Relaxed structures from a DFT study of a Ge vacancy near the interface of SiO2 on Ge(001)

They can include metastable forms and reference structures, such as a clean host or a free molecule. Learned potentials proposed many of the starting structures, and made any amorphous part.

A periodic cell (Ge95H4O71Si30), relaxed in r2SCAN:
200
Lattice="11.3532 0 0 0 11.3532 0 -0.0758 -0.4005 28.642" pbc="T T T"
O 0.002 5.602 0.397
O 5.655 11.098 0.427
Ge 9.852 10.022 0.647
Ge 10.268 4.305 0.917
Ge 6.897 6.846 0.861
Ge 6.686 1.056 1.023
Ge 3.675 3.615 1.113
Ge 2.026 1.781 1.175
Ge 1.156 6.712 1.154
Ge 4.529 9.949 1.159
Ge 8.45 5.436 2.182
Ge 11.196 8.492 2.191
Ge 0.062 2.668 2.344
Ge 8.457 11.212 2.264
Ge 5.492 2.644 2.415
Ge 5.661 8.256 2.449
Ge 2.874 11.221 2.442
Ge 2.73 5.401 2.47
Ge 9.849 6.948 3.643
Ge 9.914 1.237 3.697
Ge 7.056 4.048 3.695
Ge 1.351 9.752 3.702
Ge 4.196 6.844 3.807
Ge 7.14 9.719 3.775
Ge 4.259 1.187 3.945
Ge 1.345 4.041 3.93
Ge 8.483 2.636 5.136
Ge 5.662 5.44 5.189
Ge 11.247 5.535 5.178
Ge 2.755 8.306 5.157
Ge 8.513 8.291 5.2
Ge 5.703 11.096 5.25
Ge 11.316 11.157 5.158
Ge 2.803 2.608 5.301
Ge 7.113 1.203 6.622
Ge 9.865 4.07 6.592
Ge 1.362 6.894 6.622
Ge 7.064 6.874 6.608
Ge 4.206 9.686 6.603
Ge 9.94 9.711 6.614
Ge 1.364 1.176 6.652
Ge 4.261 4.029 6.658
Ge 11.305 2.645 8.01
Ge 2.807 5.458 8.027
Ge 8.463 5.452 8.049
Ge 5.623 8.266 8.02
Ge 2.799 11.097 8.05
Ge 8.516 11.124 8.03
Ge 5.681 2.593 8.072
Ge -0.021 8.303 8.081
Ge 9.918 1.215 9.434
Ge 7.06 9.692 9.417
Ge 4.236 1.15 9.467
Ge 1.401 4.019 9.457
Ge 7.084 4.032 9.507
Ge 4.223 6.854 9.466
Ge 9.898 6.851 9.482
Ge 1.407 9.694 9.524
Ge 2.826 2.582 10.879
Ge 8.524 2.594 10.902
Ge -0.009 5.429 10.899
Ge 5.62 5.432 10.903
Ge 2.834 8.239 10.931
Ge 8.448 8.278 10.866
Ge 5.654 11.062 10.881
Ge -0.02 11.187 10.866
Ge 9.875 9.753 12.206
Ge 1.448 1.155 12.338
Ge 7.065 1.167 12.27
Ge 4.259 3.965 12.331
Ge 7.025 6.864 12.325
Ge 10.002 3.957 12.354
Ge 1.416 6.801 12.362
Ge 4.272 9.628 12.36
Ge 8.506 5.427 13.637
Ge -0.029 8.388 13.578
Ge 2.932 11.134 13.735
Ge 8.437 11.094 13.693
Ge 5.566 2.427 13.752
Ge 2.8 5.256 13.821
Ge 0.108 2.567 13.872
Ge 5.645 8.221 13.89
Ge 9.885 6.946 14.914
Ge 7.257 3.768 14.978
Ge 9.952 1.067 15.098
Ge 1.471 9.683 15.074
Ge 4.042 6.801 15.246
Ge 7 9.797 15.234
Ge 3.842 1.475 15.287
Ge 1.371 4.017 15.56
Ge 0.316 6.143 16.331
Ge 5.411 -0.023 16.421
Ge 9.019 2.85 16.387
Ge 8.756 8.531 16.414
Ge 2.184 7.81 16.451
Ge 11.188 10.84 16.456
H 10.073 3.942 16.568
O 4.698 5.766 16.616
Ge 6.211 4.951 16.838
O 10.213 9.417 16.805
O 1.976 3.161 17.098
O 6.518 1.136 17.25
O 4.622 10.393 17.744
O 10.636 6.156 17.812
O 7.192 5.858 17.95
H 2.512 8.188 17.891
O 8.502 2.598 18.078
O 8.368 8.154 18.098
O 0.021 -0.007 18.155
O 5.728 8.028 18.284
Si 7.041 2.042 18.46
O 6.074 3.394 18.628
Si 2.148 3.667 18.633
Si 7.137 7.32 18.68
O 1.323 5.03 18.765
Si 5.162 9.418 18.909
O 3.682 4.04 19.022
O 8.861 10.934 19.119
Si -0.003 5.816 19.22
Si 10.463 10.908 19.421
O 6.398 10.08 19.703
O 1.649 2.66 19.826
Si 5.072 3.985 19.805
O 7.011 1.263 19.866
O 0.567 7.134 19.931
O 3.984 9.061 19.943
O 10.799 9.458 20.041
Si 7.567 -0.253 20.083
O 10.347 4.965 20.145
O 5.56 5.44 20.285
O 7.317 7.231 20.302
O 10.785 0.613 20.584
Si 0.329 8.419 20.86
O 9.366 2.731 21.212
O 5.086 3.126 21.165
Si 6.794 5.986 21.202
Si 9.472 4.337 21.343
O 7.961 4.881 21.283
O 3.26 6.917 21.347
Si 3.294 8.544 21.298
O 1.759 9.066 21.287
Si 1.631 3.026 21.42
O 1.675 4.664 21.504
O 7.96 10.846 21.62
Si 10.398 1.608 21.764
O 0.388 2.376 22.193
O 10.968 7.862 22.209
O 2.894 2.466 22.255
Si 2.602 5.762 22.277
Si 4.229 3.324 22.544
O 4.111 9.122 22.573
O 10.224 4.676 22.743
O 6.326 6.343 22.717
O 3.818 4.862 22.878
O 9.744 0.799 23.013
Si 8.25 0.173 23.058
O 7.205 1.38 23.301
O 4.861 0.191 23.395
O 1.681 6.526 23.364
Si 0.342 7.428 23.595
O 5.066 2.777 23.791
Si 4.362 10.077 23.857
Si 5.776 1.353 24.046
Si 9.853 5.194 24.226
O 8.263 5.397 24.181
Si 6.99 6.365 24.213
O 8.029 10.418 24.21
O 0.734 8.807 24.316
O 10.661 6.57 24.489
O 7.518 7.861 24.473
O 2.961 10.255 24.633
O 5.546 9.502 24.812
Si 7.148 9.329 25.022
O 10.153 4.163 25.44
Si 1.735 9.501 25.357
O 6.092 5.841 25.474
O 5.99 1.121 25.637
O 8.231 2.459 26.063
O 2.371 8.337 26.284
O 0.867 10.54 26.251
Si 9.14 3.687 26.619
O 7.6 9.399 26.585
Si 6.773 2.081 26.686
H 9.532 7.765 26.671
O 5.929 3.48 26.768
Si 6.479 5.007 26.838
O 8.11 4.914 26.991
Si 8.591 8.509 27.534
Si 2.494 8.279 27.889
Si 0.862 10.798 27.854
O 9.883 3.199 27.962
O 1.712 0.788 28.14
O 7.02 1.418 28.121
O 5.878 5.679 28.19
H 3.945 3.543 28.311
O 3.993 8.636 28.349
O 2.016 6.832 28.383
O 7.783 7.561 28.539
O 1.525 9.448 28.516
O 10.784 10.947 28.587

A periodic cell (Ge95H4O71Si30), relaxed in r2SCAN:
200
Lattice="11.3532 0 0 0 11.3532 0 -0.0758 -0.4005 28.642" pbc="T T T"
O 8.158 7.806 0.045
O 11.285 5.728 0.409
O 5.605 11.234 0.392
Ge 9.824 10.124 0.64
Ge 6.894 6.852 0.82
Ge 10.235 4.392 0.913
Ge 6.652 1.141 1.068
Ge 1.964 1.839 1.087
Ge 3.605 3.699 1.071
Ge 4.479 10.054 1.071
Ge 1.101 6.799 1.201
Ge 8.38 5.459 2.196
Ge 11.139 8.599 2.192
Ge 0.024 2.746 2.311
Ge 5.616 8.338 2.337
Ge 8.415 11.293 2.27
Ge 5.411 2.738 2.407
Ge 2.816 11.305 2.393
Ge 2.666 5.463 2.475
Ge 9.766 7.041 3.611
Ge 9.852 1.349 3.681
Ge 6.971 4.126 3.708
Ge 4.143 6.96 3.744
Ge 7.058 9.799 3.73
Ge 1.288 9.864 3.686
Ge 4.162 1.289 3.922
Ge 1.274 4.117 3.921
Ge 8.409 2.734 5.132
Ge 11.172 5.637 5.143
Ge 2.702 8.42 5.119
Ge 11.248 11.277 5.138
Ge 5.585 5.567 5.159
Ge 8.429 8.39 5.168
Ge 5.627 11.202 5.208
Ge 2.72 2.714 5.301
Ge 1.261 1.306 6.647
Ge 7.02 1.316 6.6
Ge 4.171 4.178 6.628
Ge 9.78 4.199 6.569
Ge 1.283 7.02 6.575
Ge 6.971 7.008 6.585
Ge 4.12 9.819 6.577
Ge 9.834 9.843 6.574
Ge 2.713 -0.105 8.021
Ge 8.419 -0.102 8.021
Ge 5.575 2.729 8.027
Ge 11.202 2.783 8.004
Ge 2.722 5.608 8.007
Ge 8.374 5.59 8.014
Ge 5.546 8.421 7.999
Ge 11.245 8.444 8.02
Ge 4.132 1.315 9.442
Ge 9.796 1.356 9.438
Ge 1.315 4.164 9.42
Ge 6.973 4.183 9.449
Ge 4.127 7.047 9.444
Ge 9.79 7.024 9.425
Ge 6.939 9.862 9.426
Ge 1.28 9.866 9.464
Ge 5.542 5.604 10.844
Ge 11.249 5.594 10.811
Ge 8.359 8.455 10.842
Ge 5.516 -0.103 10.893
Ge 11.242 -0.015 10.867
Ge 2.71 2.728 10.869
Ge 8.354 2.73 10.874
Ge 2.752 8.503 10.874
Ge 9.835 4.161 12.21
Ge 1.277 7.077 12.191
Ge 9.728 9.957 12.22
Ge 6.859 1.363 12.33
Ge 4.154 4.157 12.253
Ge 6.918 7.061 12.275
Ge 1.359 1.297 12.367
Ge 4.043 9.974 12.415
Ge 11.245 8.579 13.529
Ge 2.724 5.59 13.591
Ge 8.42 5.593 13.557
Ge 8.282 -0.048 13.733
Ge 11.222 2.695 13.718
Ge 5.452 8.461 13.735
Ge 5.445 2.755 13.835
Ge 2.829 0.163 14.048
Ge 9.85 7.081 14.791
Ge 7.11 4.159 15.01
Ge 1.174 4.352 14.976
Ge 4.04 6.984 15.127
Ge 1.312 9.849 15.107
Ge 9.782 1.284 15.169
Ge 6.772 9.943 15.175
Ge 3.989 2.279 16.172
Ge 0.315 6.279 16.245
Ge 8.529 8.519 16.242
Ge 5.444 5.325 16.291
Ge 8.838 3.119 16.427
Ge 2.171 7.945 16.383
H 9.935 4.172 16.535
Ge 10.918 10.879 16.498
O 4.283 4.012 16.601
Ge 5.423 0.187 16.734
O 9.808 9.55 16.856
O 6.927 0.797 17.498
O 2.653 2.253 17.452
O 8.168 7.465 17.616
O 10.876 5.991 17.807
H 2.484 8.266 17.841
O 6.109 5.786 17.878
O 4.56 10.652 18.035
O 8.559 2.719 18.146
O 5.783 8.36 18.08
O 11.164 -0.048 18.207
Si 6.81 7.144 18.42
O 1.431 4.449 18.507
Si 7.3 1.856 18.67
Si 2.431 3.192 18.773
O 6.061 2.85 18.925
Si 5.165 9.521 19.021
Si 0.315 5.459 19.118
O 3.767 3.861 19.382
O 8.9 10.285 19.408
Si 10.494 10.601 19.508
O 11.176 9.171 19.833
O 0.939 6.769 19.858
O 7.572 1.07 20.049
O 1.812 2.325 20.018
Si 5.207 3.63 20.035
O 7.141 7.091 20.02
O 4.059 8.842 19.962
O 6.311 10.112 19.971
O 10.661 4.681 20.096
Si 7.69 10.834 20.324
O 5.769 5.05 20.484
O 10.7 0.293 20.723
Si 0.57 8.086 20.736
Si 6.964 5.894 21.112
O 8.306 5.008 21.178
O 9.477 2.633 21.255
Si 9.705 4.234 21.31
O 1.906 8.777 21.34
O 5.148 2.812 21.431
O 3.477 6.701 21.42
Si 3.455 8.326 21.356
Si 1.728 2.807 21.57
O 1.809 4.457 21.563
Si 10.419 1.433 21.82
O 7.973 10.58 21.889
O 11.095 7.591 22.051
O 0.44 2.143 22.25
Si 2.732 5.577 22.329
O 2.916 2.304 22.539
O 6.549 6.37 22.615
O 4.241 8.992 22.605
O 10.424 4.563 22.732
Si 4.279 3.138 22.763
O 3.91 4.701 23.021
O 9.753 0.717 23.119
Si 8.285 0.054 23.242
O 7.234 1.265 23.437
O 1.785 6.406 23.353
Si 0.433 7.307 23.502
O 4.929 0.055 23.552
Si 4.431 9.918 23.919
O 5.086 2.635 24.047
O 8.385 5.302 24.099
Si 7.145 6.314 24.129
Si 5.826 1.219 24.219
Si 9.975 5.107 24.182
O 0.757 8.735 24.183
O 10.748 6.503 24.441
O 7.679 7.791 24.486
O 8.089 10.377 24.475
O 3.009 10.08 24.654
O 5.6 9.312 24.875
Si 7.198 9.192 25.123
O 6.189 5.774 25.345
Si 1.696 9.408 25.299
O 10.246 4.105 25.428
O 6.076 1.019 25.813
O 8.291 2.442 26.091
O 0.849 10.502 26.164
O 2.21 8.231 26.286
Si 9.206 3.686 26.601
H 9.685 7.807 26.722
O 7.535 9.166 26.715
Si 6.848 2.087 26.758
O 6 3.487 26.791
Si 6.551 5.018 26.754
O 8.18 4.931 26.925
Si 8.679 8.434 27.609
Si 0.813 10.82 27.763
Si 2.437 8.321 27.876
O 9.931 3.246 27.969
O 5.943 5.803 28.045
O 1.669 0.81 28.059
O 7.133 1.534 28.236
O 3.933 8.812 28.222
H 3.914 3.681 28.292
O 10.731 -0.341 28.484
O 2.086 6.895 28.513
O 1.438 9.478 28.478

A periodic cell (Ge95H4O71Si30), relaxed in r2SCAN:
200
Lattice="11.3532 0 0 0 11.3532 0 -0.0758 -0.4005 28.642" pbc="T T T"
O 11.348 5.641 0.379
O 5.652 11.154 0.389
Ge 9.842 10.059 0.656
Ge 6.919 6.839 0.822
Ge 10.265 4.329 0.876
Ge 6.687 1.083 1.04
Ge 2.015 1.8 1.139
Ge 3.657 3.642 1.087
Ge 4.517 9.994 1.084
Ge 1.143 6.732 1.175
Ge 8.433 5.426 2.16
Ge 11.177 8.52 2.181
Ge 0.049 2.688 2.302
Ge 8.44 11.232 2.272
Ge 5.468 2.671 2.4
Ge 5.649 8.284 2.36
Ge 2.864 11.241 2.404
Ge 2.709 5.408 2.471
Ge 9.821 6.963 3.607
Ge 9.902 1.271 3.674
Ge 7.038 4.065 3.678
Ge 7.104 9.731 3.739
Ge 1.34 9.78 3.674
Ge 4.192 6.883 3.752
Ge 4.232 1.211 3.916
Ge 1.315 4.045 3.91
Ge 8.467 2.663 5.113
Ge 5.647 5.481 5.146
Ge 11.219 5.553 5.141
Ge 2.749 8.334 5.117
Ge 11.304 11.188 5.126
Ge 8.482 8.307 5.158
Ge 5.676 11.12 5.212
Ge 2.776 2.623 5.277
Ge 1.341 1.197 6.632
Ge 7.084 1.232 6.578
Ge 4.231 4.076 6.601
Ge 9.841 4.103 6.568
Ge 1.341 6.918 6.565
Ge 7.044 6.903 6.579
Ge 4.183 9.72 6.573
Ge 9.908 9.739 6.558
Ge 5.648 2.644 8.005
Ge 11.286 2.677 7.978
Ge 2.776 5.491 7.982
Ge 8.438 5.488 8.025
Ge 5.604 8.303 7.983
Ge 11.306 8.326 8.013
Ge 2.77 11.116 8.031
Ge 8.49 11.156 7.975
Ge 4.201 1.221 9.403
Ge 9.89 1.237 9.378
Ge 1.38 4.059 9.421
Ge 4.192 6.897 9.416
Ge 9.889 6.894 9.44
Ge 7.038 9.735 9.372
Ge 7.042 4.062 9.459
Ge 1.356 9.699 9.481
Ge 11.3 -0.147 10.816
Ge 8.511 2.64 10.825
Ge 8.445 8.335 10.821
Ge 5.625 11.146 10.796
Ge 2.78 2.608 10.852
Ge 11.303 5.442 10.865
Ge 5.578 5.478 10.851
Ge 2.787 8.248 10.898
Ge 7.08 1.191 12.182
Ge 7.014 6.917 12.238
Ge 4.208 9.743 12.237
Ge 9.834 9.818 12.202
Ge 1.282 1.275 12.297
Ge 10.006 3.923 12.301
Ge 4.182 4.045 12.293
Ge 1.372 6.802 12.355
Ge 8.463 5.39 13.51
Ge 2.757 -0.189 13.62
Ge 5.709 2.611 13.599
Ge -0.033 8.436 13.553
Ge 8.428 -0.153 13.705
Ge 5.607 8.365 13.695
Ge 0.219 2.801 13.949
Ge 2.756 5.283 13.929
Ge 9.804 6.967 14.768
Ge 4.117 1.335 14.959
Ge 9.931 1.256 15.038
Ge 7.136 4.022 15.032
Ge 4.192 6.934 15.086
Ge 1.377 9.782 15.129
Ge 6.932 9.845 15.139
Ge 3.002 3.37 15.912
Ge 5.58 5.356 16.323
Ge 0.298 6.533 16.293
Ge 8.647 8.499 16.304
Ge 8.901 2.994 16.39
Ge 2.398 7.948 16.396
Ge 5.451 -0.001 16.537
H 9.984 4.073 16.54
Ge 10.989 10.911 16.459
O 4.312 4.201 16.797
O 10.075 9.417 16.771
O 6.593 1.063 17.358
O 2.14 2.787 17.385
O 6.472 5.785 17.807
O 10.804 6.296 17.816
O 4.522 10.542 17.84
O 8.211 7.798 17.852
H 2.583 8.192 17.891
O 8.499 2.633 18.091
O 5.608 8.186 18.128
O 11.236 0 18.164
Si 6.858 7.204 18.488
Si 7.101 1.995 18.585
O 1.347 4.864 18.685
O 6.046 3.155 18.921
Si 2.162 3.482 18.851
Si 5.079 9.481 18.94
Si 0.133 5.778 19.205
O 8.853 10.609 19.235
O 3.608 3.844 19.446
Si 10.45 10.811 19.472
O 6.316 10.075 19.766
O 7.248 1.157 19.953
O 1.478 2.571 20.015
Si 5.095 3.803 20.027
O 0.764 7.043 19.967
O 3.942 9.006 19.97
O 10.985 9.376 19.971
O 10.397 4.979 20.072
O 7.122 7.17 20.102
Si 7.585 10.953 20.181
O 5.511 5.299 20.429
O 10.682 0.519 20.657
Si 0.427 8.336 20.87
O 9.411 2.761 21.179
O 8.032 4.969 21.216
Si 6.776 5.976 21.152
Si 9.517 4.369 21.284
O 5.153 3.022 21.447
O 3.3 6.85 21.424
Si 3.335 8.476 21.366
O 1.804 8.999 21.41
Si 1.567 2.977 21.593
O 1.64 4.622 21.623
O 7.891 10.694 21.74
Si 10.338 1.584 21.802
O 10.972 7.789 22.167
O 0.329 2.287 22.344
O 2.85 2.438 22.402
Si 2.602 5.722 22.363
O 4.184 9.072 22.606
Si 4.196 3.273 22.731
O 10.264 4.707 22.688
O 6.38 6.412 22.671
O 9.627 0.815 23.04
O 3.788 4.824 23.019
Si 8.164 0.135 23.126
O 7.107 1.338 23.343
O 1.68 6.54 23.415
O 4.811 0.14 23.513
Si 0.314 7.411 23.591
Si 4.351 10.004 23.92
O 4.956 2.713 24.024
O 8.264 5.365 24.12
Si 5.719 1.302 24.166
Si 9.854 5.175 24.177
Si 7.014 6.363 24.174
O 0.637 8.816 24.3
O 7.986 10.426 24.33
O 10.632 6.559 24.483
O 7.549 7.844 24.508
O 2.923 10.15 24.645
O 5.522 9.426 24.888
Si 7.127 9.286 25.093
O 10.16 4.125 25.371
O 6.1 5.803 25.411
Si 1.655 9.463 25.354
O 6.013 1.054 25.744
O 8.247 2.437 26.053
O 0.824 10.537 26.243
O 2.231 8.274 26.289
Si 9.16 3.678 26.572
Si 6.808 2.071 26.726
H 9.624 7.849 26.652
O 7.556 9.32 26.664
O 5.959 3.47 26.787
Si 6.501 5.003 26.788
O 8.133 4.913 26.927
Si 8.644 8.492 27.554
Si 0.834 10.811 27.843
O 9.92 3.224 27.916
Si 2.46 8.298 27.882
O 1.705 0.793 28.109
O 5.908 5.731 28.116
O 7.107 1.47 28.179
O 3.965 8.747 28.239
H 3.939 3.59 28.293
O 2.087 6.855 28.466
O 1.477 9.454 28.514
O 10.768 -0.365 28.593
O 7.975 7.444 28.564

A periodic cell (Ge95H4O71Si30, charge +2), relaxed in r2SCAN:
200
Lattice="11.3532 0 0 0 11.3532 0 -0.0758 -0.4005 28.642" pbc="T T T"
O 8.01 7.989 0.065
O 0.011 5.627 0.404
O 5.65 11.144 0.432
Ge 9.903 10.067 0.585
Ge 6.907 6.853 0.827
Ge 10.273 4.325 0.888
Ge 6.699 1.095 0.996
Ge 2.058 1.818 1.143
Ge 3.71 3.663 1.087
Ge 4.543 9.978 1.145
Ge 1.164 6.735 1.157
Ge 8.454 5.457 2.19
Ge 11.203 8.538 2.181
Ge 8.487 11.234 2.228
Ge 0.081 2.692 2.332
Ge 5.511 2.688 2.414
Ge 5.681 8.275 2.44
Ge 2.882 11.26 2.447
Ge 2.752 5.428 2.47
Ge 9.848 6.999 3.613
Ge 9.917 1.273 3.669
Ge 7.067 4.085 3.694
Ge 1.354 9.79 3.687
Ge 7.155 9.76 3.736
Ge 4.202 6.89 3.792
Ge 4.272 1.239 3.928
Ge 1.349 4.081 3.91
Ge 8.499 2.678 5.141
Ge 5.667 5.486 5.193
Ge 11.254 5.591 5.174
Ge 8.522 8.34 5.204
Ge 2.766 8.36 5.161
Ge 5.72 11.146 5.246
Ge 11.322 11.206 5.159
Ge 2.817 2.666 5.312
Ge 1.38 1.225 6.632
Ge 7.122 1.255 6.616
Ge 9.88 4.126 6.576
Ge 7.07 6.925 6.592
Ge 1.363 6.957 6.612
Ge 4.218 9.745 6.588
Ge 9.938 9.768 6.608
Ge 4.264 4.102 6.663
Ge -0.016 2.71 8.002
Ge 8.474 5.509 8.05
Ge 5.639 8.336 8.021
Ge 5.682 2.65 8.079
Ge 2.813 5.545 8.057
Ge -0.018 8.364 8.095
Ge 2.805 11.15 8.061
Ge 8.525 11.188 8.056
Ge 9.964 1.281 9.417
Ge 7.053 9.757 9.425
Ge 4.229 1.217 9.461
Ge 1.423 4.079 9.452
Ge 7.09 4.092 9.492
Ge 9.899 6.911 9.477
Ge 4.225 6.977 9.478
Ge 1.401 9.765 9.533
Ge -0.002 -0.086 10.917
Ge 2.83 2.643 10.911
Ge 8.571 2.656 10.877
Ge 0.001 5.483 10.889
Ge 5.627 5.524 10.882
Ge 8.461 8.358 10.877
Ge 5.627 11.13 10.9
Ge 2.832 8.366 10.997
Ge 7.133 1.188 12.194
Ge 9.877 9.834 12.234
Ge 10.017 4.016 12.34
Ge 4.265 4.066 12.296
Ge 1.429 6.845 12.339
Ge 7.017 6.955 12.297
Ge 1.43 1.273 12.414
Ge 4.201 9.844 12.47
Ge 5.89 2.716 13.575
Ge 8.551 5.523 13.577
Ge 0.039 8.482 13.562
Ge 8.4 11.136 13.749
Ge 2.755 5.279 13.819
Ge 5.545 8.271 13.83
Ge 2.882 0.064 14.012
Ge 0.009 2.594 13.951
Ge 9.941 7.02 14.825
Ge 7.296 4.087 15.046
Ge 9.837 1.107 15.223
Ge 4.082 6.774 15.179
Ge 1.433 9.742 15.186
Ge 6.902 9.772 15.198
Ge 4.505 1.841 15.349
Ge 1.293 4.052 15.611
O 4.37 3.45 16.226
Ge 5.394 4.972 16.265
Ge 0.307 6.217 16.322
Ge 8.573 8.347 16.323
Ge 8.949 2.974 16.511
Ge 2.245 7.802 16.453
Ge 10.951 10.679 16.545
Ge 5.597 0.031 16.62
H 10.092 3.981 16.638
O 9.917 9.301 16.948
O 1.829 3.164 17.12
O 6.963 0.793 17.448
O 7.942 7.347 17.632
O 10.691 6.175 17.817
O 4.542 10.63 17.847
O 5.939 5.598 17.855
H 2.56 8.142 17.903
O 5.483 8.213 17.958
O 11.28 -0.219 18.21
O 8.543 2.671 18.208
Si 6.534 7.033 18.366
Si 2.177 3.707 18.641
Si 7.22 1.852 18.658
O 1.479 5.161 18.736
O 5.989 2.866 18.793
Si 5.034 9.474 18.888
O 3.735 3.993 18.969
Si 0.114 5.885 19.214
O 8.825 10.402 19.255
Si 10.373 10.837 19.522
O 6.282 10 19.74
O 1.642 2.721 19.827
Si 5.05 3.639 19.842
O 0.547 7.293 19.86
O 3.885 9.002 19.902
O 7.355 1.052 20.045
O 6.719 7.124 19.983
O 10.571 4.927 20.138
Si 7.576 10.806 20.208
O 10.343 0.874 20.313
O 5.742 4.9 20.538
O 10.971 9.685 20.454
Si 0.406 8.422 21
O 4.725 2.74 21.143
Si 6.759 5.972 21.136
O 8.268 5.442 21.199
O 9.14 2.981 21.298
Si 9.575 4.539 21.348
O 3.35 6.824 21.341
Si 3.372 8.45 21.331
Si 1.516 3.052 21.43
O 1.657 4.688 21.511
O 1.851 8.954 21.495
Si 10.139 1.745 21.636
O 7.848 10.527 21.772
O 0.184 2.416 22.027
Si 2.653 5.708 22.299
O 11.028 7.709 22.256
O 2.623 2.453 22.447
O 4.279 9.017 22.545
Si 4.068 3.167 22.571
O 6.35 6.389 22.661
O 9.63 0.798 22.85
O 10.356 4.772 22.752
O 3.835 4.755 22.859
Si 8.198 0.084 23.072
O 7.153 1.3 23.273
O 4.857 0.107 23.393
O 1.785 6.5 23.421
Si 0.412 7.351 23.658
O 4.974 2.679 23.795
Si 4.425 9.977 23.838
Si 5.738 1.29 24.038
O 8.312 5.393 24.135
Si 7.048 6.382 24.135
Si 9.905 5.197 24.237
O 0.727 8.767 24.349
O 7.61 7.865 24.424
O 8.087 10.454 24.353
O 10.742 6.532 24.6
O 3.003 10.135 24.573
O 5.597 9.449 24.836
Si 7.197 9.292 25.042
Si 1.769 9.462 25.338
O 10.166 4.12 25.423
O 6.142 5.869 25.406
O 5.974 1.114 25.642
O 8.224 2.457 26.054
O 0.949 10.548 26.233
O 2.389 8.312 26.298
Si 9.143 3.679 26.594
O 7.593 9.279 26.63
Si 6.753 2.105 26.653
O 5.932 3.52 26.736
H 9.566 7.665 26.703
Si 6.507 5.041 26.765
O 8.133 4.926 26.966
Si 8.642 8.449 27.544
Si 0.924 10.818 27.824
Si 2.523 8.29 27.892
O 9.876 3.205 27.958
O 1.772 0.811 28.123
O 6.996 1.481 28.116
O 5.921 5.769 28.108
H 3.994 3.612 28.295
O 2.053 6.85 28.42
O 4.026 8.649 28.353
O 1.568 9.472 28.522
O 10.846 -0.363 28.565
